[DFT-r2SCAN] In7As3Sb4 (R3m, no. 160), Sn dopant on a Sb site (site 4 of 4), x_Sn = 8.33%: lattice constant a = 4.488 Å, lattice constant c = 77.68 Å, mean distance from the doped site to its 4 nearest neighbours = 2.767 Å, change in volume per atom = -0.104 %
[BEEF-vdW] FeCo2Pt (I-4m2), (100) surface, 5.4 Å film: density of states within about 0.2 eV of the Fermi level = 1.138 states/eV per atom, spin polarisation near the Fermi level = -72.15 %, largest spin moment on one atom = 3.038 μB
[DFT (LDA)] FeVO4 (Imma, no. 74), neutral Fe-site vacancy, 24-atom supercell (remark: doubtful: the moment doesn't fit the electron count, so bands are partly filled on this k-mesh): net spin moment of the cell = 4.285 μB, largest spin moment on one atom = 2.396 μB
[CHGNet 0.3.0 (machine-learned potential)] AgCu6 (Immm), (010) surface, 8.7 Å film: surface energy = 0.96 J/m²
[HISS] zinc-blende ZnSe (F-43m), C substituting for Zn, 1 in 16: computed widest gap near the Fermi level = 2.089 eV, computed gap between filled and empty levels = 2.089 eV; vs lab value: undoped ZnSe (F-43m): band gap = 2.69 eV (bulk, UV-Vis absorption)
[DFT-PBEsol] YNi6Ge6 (P6/mmm, no. 191) (remark: without LO-TO splitting): highest zone-center phonon = 326 cm⁻¹
[DFT-PBEsol] Ti4FeZn(110) surface (P4/mmm, no. 123), d_slab = 8.3 Å: work function = 4.19 eV
[MS0] HgZn3STe3 (P3m1), neutral Zn vacancy (next to 3 S and 1 Te), 32-atom cell: computed widest gap near the Fermi level = 0.807 eV, computed gap between filled and empty levels = 0.000 eV
[DFT-r2SCAN] ScSbO4 (P2_1/c, no. 14): hole mass (harmonic mean over directions) = 1.847 m_e, median energy of the optical transitions = 8.933 eV
[GFN1-xTB (tight binding)] 21R-SiC, Sb dopant on a Si site (site 2 of 7), x_Sb = 14.3%: computed gap between filled and empty levels = 0.000 eV
[r2SCAN+rVV10] CrNi2 (I4/mmm), neutral Ni vacancy, 27-atom cell: density of states within about 0.4 eV of the Fermi level = 1.102 states/eV per atom
[MS-B86bl] Ti13Ni2 (P-1): density of states within about 0.4 eV of the Fermi level = 1.220 states/eV per atom
[DFT (LDA)] FePd2Cu (P4/mmm, no. 123): density of states within about 0.2 eV of the Fermi level = 0.756 states/eV per atom, mean Fermi velocity = 3.903 10⁵ m/s, spin polarisation near the Fermi level = -55.45 %, largest spin moment on one atom = 2.938 μB
[DFT-PBEsol] Ge4HfSnO8 (P2/m), neutral Ge vacancy (site 1 of 2), 42-atom cell (remark: doubtful): computed widest gap near the Fermi level = 0.875 eV
[DFT-HSE06] Sc5ZrN6 (C2/m, no. 12), C dopant on a N site (site 2 of 2), sublattice concentration 1/18: substitution energy = 2.63 eV
[DFT-PBEsol] L12 TiPt3 (Pm-3m, no. 221), Bi dopant on a Pt site, sublattice concentration 1/24: substitution energy = 3.66 eV
[HISS] Sr5In3 (Fmmm, no. 69), Cd dopant on an In site (site 1 of 3), sublattice concentration 1/12: density of states within about 0.4 eV of the Fermi level = 0.789 states/eV per atom
[r2SCAN+D3(BJ)] BaCuP2O7 (P-1, no. 2), neutral O-site vacancy (site 2 of 7), supercell size: 44 atoms, reference: pure elements (remark: doubtful: it includes the strain energy of another functional's geometry): formation energy = 4.68 eV
[DFT-HSE06] MgTa3B8 (P6/mmm, no. 191), neutral Ta-site vacancy (site 2 of 2), supercell size: 48 atoms, reference: pure elements (remark: doubtful: it includes the strain energy of another functional's geometry): formation energy = 2.52 eV
[DFT-HSE06] NiCu2Sn4 (R-3m, no. 166), Co dopant on a Cu site, sublattice concentration 1/8: density of states within about 0.4 eV of the Fermi level = 0.327 states/eV per atom
[HSE12] Hf3Zr2SSe9 (Cm), sheet, 1 layer: electron affinity = 4.80 eV
[DFT-HSE06] Cs2NaLiGe2F12 (C2, no. 5): computed band gap = 8.42 eV
[DFT-PBEsol] YbFe2Ge2(100) surface (I4/mmm, no. 139), d_slab = 3.9 Å: work function = 4.18 eV
[DFT-HSE06] Rh5Pd(110) surface (P4/mmm, no. 123), d_slab = 7.6 Å: density of states within about 0.2 eV of the Fermi level = 1.308 states/eV per atom
[DFT-PBEsol] MoNi2Cu(110) surface (P4/mmm, no. 123), d_slab = 3.7 Å: density of states within about 0.2 eV of the Fermi level = 1.328 states/eV per atom
[DFT-HSE06] Zr2Ni4InGa(10-10) surface (P-3m1, no. 164), d_slab = 3.6 Å: work function = 3.67 eV
[PET-OMat-S (machine-learned potential)] In4NP3 (Amm2), Si substituting for In (next to 4 P), 1 in 16: substitution energy = -0.88 eV
[PET-OMAD-S (machine-learned potential)] MgPd6Zn5 (Cmmm, no. 65): shear modulus (Hill average) = 56.20 GPa, Young's modulus (Hill average) = 149.0 GPa, Poisson's ratio (Hill average) = 0.326, longitudinal speed of sound in a polycrystal = 4.706 km/s, transverse speed of sound in a polycrystal = 2.393 km/s, elastic Debye temperature = 331.6 K
[DFT-HSE06] Sc3Fe8Ga (Cm, no. 8), Co dopant on a Fe site (site 1 of 4), sublattice concentration 1/24 (remark: doubtful: it includes the strain energy of another functional's geometry): substitution energy = -0.62 eV
[mBEEF] Na3Ba3AsSb2, film with its surfaces parallel to the (10-10) planes, roughly 7 angstroms thick, using the ordered phase's crystallographic axes, outermost barium atoms replaced by strontium: ionization energy = 3.43 eV
[HISS] NbRh5(100) surface (Cmmm, no. 65), d_slab = 7.7 Å: computed band gap = 0.00 eV
[DFT-HSE06] GeSSe, As substituting for Se in a sheet, 5.56% As: computed widest gap near the Fermi level = 1.282 eV, computed gap between filled and empty levels = 0.000 eV